Within DFT (PBEsol), MoCo8Ni (P3m1, #156) is found to have a calculated density of 9.512 g/cc, an average distance from each atom to its closest neighbor of 2.433 Å, a lattice parameter a of 2.512 Å, a unit-cell parameter c of 20.00 Å and a mean distance d_avg of the 12 nearest atoms from the Mo site of 2.571 Å.